Computed values

Task: estimate the rev-vdW-DF2 result for the reaction BH2N(CH3)2* → N(CH3)2* + BH2* on Mo(110).
Answer: d_TS(B-N), breaking bond 2.34 Å, absolute value of the transition-state imaginary frequency, frozen slab 278 cm-1, net Bader charge of the adsorbate at the transition state -0.89 e and ZPE correction to E_a,fwd -0.13 eV